Hf7Te in Fm-3m by BEEF-vdW → average volume per atom 22.0 Å³ per atom
CaCoRuGe2 in I-4m2 by MACE-MPA-0 (machine-learned potential) → elastic constant C44 48.09 GPa, VRH Poisson's ratio 0.283, longitudinal sound velocity v_l (polycrystalline) 4.904 km s⁻¹, polycrystalline shear wave velocity 2.699 km s⁻¹, Debye temperature from elastic wave velocities 344.3 K
GaAlAs₂ in P3m1, trigonal, at the lattice parameters of InAlAs₂ by GW (G0W0 from r2SCAN) → calculated direct gap E_g,dir 1.082 eV
Pt₃CoGe₄ in Pm, monoclinic by r2SCAN → average volume per atom 15.5 Å³ per atom
UPt₄B in P6/mmm, hexagonal, +1% isotropic strain within the (112̄0) plane by PET-OMat-S (machine-learned potential) → average volume per atom 16.7 Å³ per atom
Hf₂Zr₂Se₇Te in Pm, monoclinic by r2SCAN+D3(BJ) → formation energy -1.50 eV/atom
Rb₃TcO₄ in I4̄2m, tetragonal, -2% strain applied along the [100] axis by HSE06 → calculated direct gap E_g,dir 2.594 eV, strain energy per atom 1.258 meV per atom, uniaxial stress (+ tensile, − compressive) -0.888 GPa
Sn₂NiF₆ in Cmce, orthorhombic by r2SCAN → maximum site-projected spin moment 1.760 μB
Hf₃ZrC₂S₂ in P3̄m1, trigonal by PBEsol → average volume per atom 14.6 Å³ per atom
InSe, sheet by PBEsol → mean in-plane stiffness (2D Young's modulus) 51.05 N/m
Sr2TaNbN2O4 in P4cc, at 2.5 GPa by mTASK → electron effective mass m* 0.59 m_0
Pb₂SnZnTe₄ in Pm, monoclinic by HSE06 → calculated direct gap E_g,dir 1.554 eV, median of the energy distribution of optical transitions 3.749 eV
Mn₂Ir₄GaAl in P4/mmm, tetragonal by PBEsol+DMFT → largest long-lived d-shell local moment in the paramagnetic state 3.723 μB, largest instantaneous d-shell moment m_inst 3.863 μB
Nb₂Co in P3̄m1, trigonal, -3% isotropic strain within the (0001) plane by MGGAC → D(E) averaged from about 0.2 eV below to about 0.2 eV above E_F 0.754 states/eV per atom, near-E_F spin polarization 31.54 %, maximum site-projected spin moment 1.529 μB
CuMn₂O₄ in Fd3̄m, cubic, parallel spins by LDA → D(E) averaged from about 0.4 eV below to about 0.4 eV above E_F 0.386 states/eV per atom, near-E_F spin polarization -90.79 %, maximum site-projected spin moment 2.277 μB
Li₂CsAsI₆ in R3̄, rhombohedral by MACE-MPA-0 (machine-learned potential) → wavenumber of the lowest-lying optical phonon at the Brillouin zone centre (negative if imaginary) 24.79 cm-1